Q: What does rev-vdW-DF2 give for the reaction IrO(Cp)* → IrO* + (Cp)* on Ir(111)?
A: The Ir-C distance in the transition state (breaking bond) is 2.43 Å, the magnitude of the transition state's imaginary frequency (rigid slab) is 90 cm-1, the net Bader charge on the adsorbate in the transition state is -0.17 e and the zero-point correction to the forward barrier is -0.03 eV.